Simulation summary

SrPbHf2O6 (Amm2), -2.4% uniaxial strain along [010]; r2SCAN+rVV10; calculated band gap 3.91 eV
InAlGa2S6 (Cm), -0.75% uniaxial strain along [010]; HSE06@PBE; calculated band gap 2.54 eV
AlAs2Ga2Sb (Cm), biaxially strained by -1% in the (001) plane; HSE06@PBE; calculated band gap 1.30 eV
ordered SnS1.5Se0.5, 2D sheet; HSEsol; calculated band gap 1.78 eV
CdHgS8Zn6 (P3m1); HSE06@PBE; calculated band gap 1.84 eV
C6Si5Sn (P3m1); HSE06@PBE; calculated band gap 1.58 eV
ordered W0.5Mo0.5S2, 2D sheet, +1.5% in-plane biaxial strain; DFT (PBE); calculated band gap 1.63 eV
AuO2Sc (P63/mmc); DFT (PBEsol); calculated band gap 1.89 eV
ordered AlSe0.5S0.5 (P-6m2), biaxially strained by +1.6% in the (0001) plane; PBE+D3(BJ)+SOC; calculated band gap 1.08 eV
rhombohedral potassium metaniobate, -0.8% uniaxial deformation along [11-20]; GW (G₀W₀@PBE); calculated band gap 3.63 eV
C3Sn (P-4m2); SCAN; calculated band gap 0.45 eV
AlS3Y (R-3c), external pressure of 2.5 GPa; PW91; calculated band gap 1.41 eV
ordered In0.5Ga0.5S, 2D sheet, ε = +1% along the shortest lattice translation, zero transverse strain; PBE0@PBE; calculated band gap 3.27 eV
GeMg2O4Zn (Amm2); DFT (r2SCAN); calculated band gap 1.55 eV
ordered CdI1.5Cl0.5 (R-3m); HSE06@PBE; calculated band gap 2.72 eV
ordered Si0.5Ge0.5 (P-6m2), biaxially strained by +2.4% in the (10-10) plane; r2SCAN+rVV10; calculated band gap 0.00 eV; vs observed: Si0.5Ge0.5 (alloy, amorphous): optical gap 1.45 eV (film, hydrogenated a-Si,Ge:H, about 50 at.% Ge, glow discharge, Tauc plot)